Simulation summary

Hf4 S1 Se3 Te4 (space group Pm), neutral Se vacancy (VSe) (site 2 of 3), 24-atom cell, from the pure elements; rVV10; E_f: 3.90 eV
Al2 In1 N4 Sc1 (space group P3m1), neutral In vacancy (VIn), 32-atom cell, from the pure elements; r2SCAN meta-GGA; E_f: 5.81 eV
ScAu2Al (space group Fm-3m), neutral Al-on-Sc antisite, 32-atom cell, from the pure elements; DFT (PBEsol); E_f: 1.77 eV
O8 Pd3 Zn2 (space group C2/m), neutral antisite Zn on the Pd sublattice (ZnPd) (site 1 of 2), 26-atom cell, from the pure elements; MACE-MPA-0+D3(BJ) (machine-learned potential); E_f: -1.09 eV
B2 Cr2 Ni1 (space group P4/mbm), neutral antisite Cr on the Ni sublattice (CrNi), 40-atom cell, from the pure elements; HSE06 hybrid DFT (remark: doubtful: it includes the strain energy of another functional's geometry); E_f: 0.12 eV
Au7AgIn6Sn2 (space group Pmm2), neutral In interstitial, 32-atom cell, from the pure elements; PET-OMat-S (machine-learned potential); E_f: 1.31 eV
Al4 Cu1 Ir2 (space group R3̄m), neutral Cu vacancy (VCu), 49-atom cell, from the pure elements; r2SCAN+SOC (remark: doubtful: it includes the strain energy of another functional's geometry); E_f: 0.72 eV
Cd2 Hg2 S1 Te3 (space group P1), neutral Hg vacancy (VHg) (next to 2 S and 2 Te), 32-atom cell, from the pure elements; DFT (PBEsol); E_f: 1.82 eV
LiYB4H16 (space group P-42m), neutral H interstitial, 44-atom cell, from the pure elements; PET-OMat-S (machine-learned potential) (remark: doubtful: it includes the strain energy of another functional's geometry); E_f: 2.28 eV
In1 Mg7 (space group C2/m), neutral Mg vacancy (VMg) (next to 2 In and 10 Mg), 32-atom cell, In-rich; DFT (PBEsol); E_f: 0.78 eV
Ge3 Nb8 Si3 Ti2 (space group P1), neutral antisite Ge on the Nb sublattice (GeNb) (site 2 of 4), 32-atom cell, from the pure elements; PET-OMat-S (machine-learned potential); E_f: 1.76 eV
V2Al (space group I4/mmm), neutral V-on-Al antisite, 27-atom cell, Al-rich; PET-OMat-S (machine-learned potential); E_f: 1.05 eV
La6IrCoPt2 (space group R3), neutral La-on-Pt antisite (next to 1 Ir and 6 La), 30-atom cell, from the pure elements; SG4 (remark: doubtful: it includes the strain energy of another functional's geometry); E_f: 2.87 eV
pyrochlore Ca₂Sb₂O₇, neutral antisite Ca on the Sb sublattice (CaSb), 44-atom cell, from the pure elements; r2SCAN meta-GGA; E_f: 2.46 eV
C1 Ge10 Si1 (space group Cm), neutral Ge vacancy (VGe) (site 2 of 10), 36-atom cell, from the pure elements; r2SCAN+SOC (remark: doubtful: it includes the strain energy of another functional's geometry); E_f: 2.50 eV
O6 Pt1 Sr1 Te1 (space group P312), neutral interstitial Sr (Srᵢ), 27-atom cell, from the pure elements; r2SCAN meta-GGA; E_f: -1.94 eV
H4 K1 Mg1 Rb1 (space group I4mm), neutral K vacancy (VK), 63-atom cell, from the pure elements; r2SCAN meta-GGA; E_f: 3.54 eV
As2 Au1 Cs3 K2 (space group R3̄m), neutral antisite Au on the As sublattice (AuAs), 32-atom cell, from the pure elements; PET-MAD-S 1.6 (machine-learned potential); E_f: 1.83 eV
As1 O4 Ru1 (space group I4₁md), neutral Ru vacancy (VRu), 24-atom cell, from the pure elements; r2SCAN+rVV10 (remark: doubtful: it includes the strain energy of another functional's geometry); E_f: 3.65 eV
Nb5 Si4 (space group P6₃/mcm), neutral Si vacancy (VSi) (8-fold site), 36-atom cell, Nb-rich; PET-MAD-S 1.6 (machine-learned potential); E_f: -1.34 eV
Ge5 Te6 (space group C2/m), neutral Ge vacancy (VGe) (site 1 of 3), 33-atom cell, Ge-rich; r2SCAN+rVV10 (remark: doubtful: it includes the strain energy of another functional's geometry); E_f: 0.95 eV
HfZrCN (space group P4mm), neutral Zr-on-Hf antisite (next to 1 C and 5 N), 48-atom cell, from the pure elements; DFT (PBEsol); E_f: -0.07 eV
Mg2CdZn3S6 (space group Cm), neutral Zn vacancy (site 1 of 3), 48-atom cell, from the pure elements; r2SCAN meta-GGA; E_f: 4.94 eV
C1 Si15 (space group Cmm2), neutral Si vacancy (VSi) (site 5 of 7), 32-atom cell, Si-rich; HSE06 hybrid DFT (remark: doubtful: it includes the strain energy of another functional's geometry); E_f: 3.46 eV
C6 Ta3 Ti2 V1 (space group P1̄), neutral interstitial H (Hᵢ), 24-atom cell, from the pure elements; DFT-LDA (remark: doubtful: it includes the strain energy of another functional's geometry); E_f: 0.77 eV
Al1 Fe1 Mn1 Ru1 (space group R3m), neutral antisite Ru on the Mn sublattice (RuMn), 32-atom cell, from the pure elements; HSE06 hybrid DFT (remark: doubtful: it includes the strain energy of another functional's geometry); E_f: 0.17 eV
PtPdSi (space group Pnma), neutral Pd-on-Pt antisite, 24-atom cell, from the pure elements; DFT (PBEsol); E_f: 0.05 eV
Bi1 Ga1 O3 (space group Pmc2₁), neutral O vacancy (VO) (site 3 of 3), 30-atom cell, from the pure elements; MACE-MPA-0+D3(BJ) (machine-learned potential); E_f: 3.73 eV
In3 Mg12 Pt1 (space group P4/mmm), neutral In vacancy (VIn) (site 1 of 2), 32-atom cell, from the pure elements; vdW-DF2 (remark: doubtful: it includes the strain energy of another functional's geometry); E_f: 0.71 eV
Ir1 Sb2 Zr6 (space group P31m), neutral Sb vacancy (VSb), 27-atom cell, from the pure elements; r2SCAN+SOC; E_f: 4.58 eV
Au2 Cu3 Pt1 (space group C2/m), neutral antisite Pt on the Au sublattice (PtAu) (site 2 of 3), 36-atom cell, from the pure elements; DFT (PBEsol); E_f: -0.18 eV
Ir3 Mo1 Zr4 (space group I4/mmm), neutral antisite Ir on the Zr sublattice (IrZr), 32-atom cell, from the pure elements; PET-OMat-S (machine-learned potential); E_f: 1.93 eV